DFT results

Task: estimate the r2SCAN+rVV10 result for SiMe3(NMe2) adsorbed on Si(111), with one F on each top Si atom (molecular adsorption, coverage 0.87 nm⁻²) (remark: the gap nearly closes, so it's sensitive to the cell and method; an idealized termination).
Answer: deformation energy of the surface 0.00 eV, deformation energy of the adsorbate 0.00 eV, interaction energy of the deformed adsorbate and surface -0.38 eV and nonlocal dispersion term of the adsorption energy -0.30 eV